DFT results

r²SCAN on HSE06 geometries run on wurtzite gallium(III) nitride in P6_3mc, No. 186, Li_Ga–B_Ga complex, charge -1, spin 1/2, about C1 symmetry, nucleus: Ga with 4 N at 1.93 to 2.01 Å, 2.01 Å from the atom with the most spin (remark: the isotropic part lacks core polarization; in a test radical the isotropic part was over 25% off the all-electron value) finished: isotropic ⁶⁹Ga hyperfine coupling a = -96.4 MHz, axial ⁶⁹Ga hyperfine coupling b (A∥ = a + 2b) = -1.59 MHz
PBEsol on HSE06 geometries run on zinc-blende gallium(III) phosphide in F-43m, No. 216, point defect W_Ga, charge +1, spin 1, about Td symmetry, nucleus: Ga with 4 P at 2.36 to 2.37 Å, 7.71 Å from the atom with the most spin, mean of 12 alike (remark: the isotropic part lacks core polarization) finished: isotropic ⁶⁹Ga hyperfine coupling a = 2.99 MHz, axial ⁶⁹Ga hyperfine coupling b (A∥ = a + 2b) = 0.29 MHz
PBEsol on HSE06 geometries run on zinc-blende gallium(III) arsenide, v_As–C_As complex, charge -1, spin 1/2, about C1 symmetry, nucleus: Ga with 3 As at 2.50 to 2.65 Å and 1 Ga at 2.84 Å, 3.51 Å from the atom with the most spin (remark: this charge is never the stable one; the isotropic part lacks core polarization) finished: isotropic ⁶⁹Ga hyperfine coupling a = 194 MHz, axial ⁶⁹Ga hyperfine coupling b (A∥ = a + 2b) = 6.67 MHz
HSE run on β-gallia in C2/m, No. 12, point defect Sr_Ga, charge 0, spin 1/2, on the Ga site with 6 O at a mean 2.00 Å, about C1 symmetry, nucleus: Ga with 4 O at 1.82 to 1.86 Å, 2.92 Å from the atom with the most spin (remark: a lower, rearranged state exists; the isotropic part lacks core polarization) finished: isotropic ⁶⁹Ga hyperfine coupling a = -33.1 MHz, axial ⁶⁹Ga hyperfine coupling b (A∥ = a + 2b) = -0.67 MHz